r²SCAN run on CoPdO2 delafossite, +1.5% axial strain along [0001] at fixed cross-section finished: uniaxial stress (tension positive) = 8.437 GPa